First-principles data

## Y5Ir3 (Cc), neutral Ir-on-Y antisite (5-fold site), 32-atom cell, Y-rich
PBEsol results
E_form: 3.45 eV

## (010)-oriented SnGe2SeTe2 surface (Cm), 8.3 Å slab
PBEsol results
calculated lowest direct bandgap: 0.323 eV

## Mg4NiCu (P4/mcc), Li substituting for Mg, 12.5% Li
LDA results
DOS within ~0.4 eV of EF: 0.403 states/eV per atom

## Sc3Si5 (P1), neutral Si vacancy (8-fold site), 32-atom cell, Si-rich
SCAN+rVV10 results
remark: doubtful: it includes the strain energy of another functional's geometry
E_form: 0.88 eV

## Zn2STe (R3m)
r2SCAN results
calculated band gap: 0.78 eV
measured: ZnS0.5Te0.5 (alloy): band gap = 2.36 eV

## rhombohedral CuLaO3, radium incorporated on the lanthanum sublattice (Ra_La), 12.5% Ra-doped
r²SCAN+SOC results
remark: doubtful
DOS within ~0.4 eV of EF: 0.222 states/eV per atom

## InAlS2 (C2/m), (110) surface, 15.2 Å film
r2SCAN results
remark: doubtful: it includes the strain energy of another functional's geometry
γ_surf: 0.67 J m⁻²

## Sr3Sn2O7 (Cmcm), H substituting for O (site 1 of 4), 1 in 28
r2SCAN results
calculated width of the largest electronic gap close to EF: 2.931 eV
calculated HOMO-LUMO gap: 0.296 eV